Q: What does PET-OMat-S (machine-learned potential) give for Fe₂Sc₃Si₃ [Cmcm, #63] ([100], [010] shear strain component = +2.25%)?
A: The energy relative to the unstrained cell is 2.254 meV/atom and the shear stress is 2.078 GPa.